Calculated properties

| formula | space group | case | theory | remark | result |
|---|---|---|---|---|---|
| tetragonal intermetallic Fe4Pd4Ni | I4/mmm | (001) facet, film thickness 5.4 Å | r2SCAN+rVV10 | - | work function 4.49 eV |
| orthorhombic scandium nickel silicide (ScNiSi3) | Cmmm | (100) facet, film thickness 3.8 Å | HSE06 | - | density of states within about 0.2 eV of the Fermi level 0.451 states/eV per atom |
| orthorhombic intermetallic IrPt2CuAl8 | C222 | - | r2SCAN+SOC | - | density of states within about 0.4 eV of the Fermi level 0.387 states/eV per atom |
| triclinic Sc4Mo4B3C3 | P-1 | - | optB86b-vdW | - | density of states within about 0.4 eV of the Fermi level 0.498 states/eV per atom |
| tetragonal indium bismuth telluride (InBi3Te4) | I4/mmm | neutral tellurium vacancy (next to 4 Bi and 2 In), supercell size: 40 atoms, reference: pure elements | LDA | doubtful: it includes the strain energy of another functional's geometry | defect formation energy 1.04 eV |
| Co2AgAl | P-6m2 | (11-20) surface, 6.7 Å film | HISS | - | theoretical band gap 0.00 eV |
| tetragonal intermetallic MgScZr | P4/nmm | neutral interstitial oxygen, calculated in a cell of 24 atoms | HSE06 | - | density of states within about 0.4 eV of the Fermi level 0.666 states/eV per atom |
| K2PbMoWO8 | R3m | - | GW (G0W0 from r2SCAN) | doubtful: the step to a band edge, which was taken from another method's bands, may not hold here | theoretical band gap 5.37 eV |
| Sc2InAl3N6 | P-3m1 | neutral N interstitial, 48-atom cell | HSE06 | - | theoretical widest gap near the Fermi level 1.506 eV; theoretical gap between filled and empty levels 0.000 eV; net spin moment of the cell 1 μB; largest spin moment on one atom 0.249 μB |
| orthorhombic intermetallic Sr2PtZn3Ga4 | C222 | gold at the zinc position (5-fold site), 1 out of 9 | PBEsol | - | density of states within about 0.4 eV of the Fermi level 0.430 states/eV per atom |
| BeZn3SeTe3 | Cm | neutral Se vacancy, 32-atom cell, from the pure elements | r2SCAN+D4 | - | defect formation energy 3.92 eV |
| tetragonal intermetallic Ir3Ni | P4/mmm | neutral iridium vacancy (next to 12 Ir), calculated in a cell of 32 atoms | r2SCAN | - | mean outward shift of the defect site's first shell of neighbours -0.040 Å; largest shift of a host atom 0.051 Å |